Crystal	Symmetry	Method	Remark	Highest-frequency Γ mode without LO–TO splitting [1/cm]
Au1 Ca1 Sb1	P63mc	HSE06	without LO-TO splitting	212
NbNi6Ge	P-6m2	PBEsol	without LO-TO splitting	289